Simulation summary

α-cristobalite SiO2(101) with 4.9 single silanols per nm², reaction Mg-O-H* + TiCl4 → Mg-O-TiCl3* + HCl (next cycle's ligand exchange; following O-H* + MgCp2 → O-Mg(C5H5)* + CpH and then O-Mg(C5H5)* + H2O → O-Mg(OH)* + CpH; the grafted Mg is bonded to two O and one OH of the surface), 1.63 nm² cell; RPBE//r²SCAN+rVV10 (remark: r2SCAN+rVV10 missed its lab check on barriers; the reference surface relaxed to a lower form; the starting fragment isn't quite the equation's); relative energy of the TS (separated reactants = 0) 0.17 eV; transition-state energy relative to the adsorbed products 0.41 eV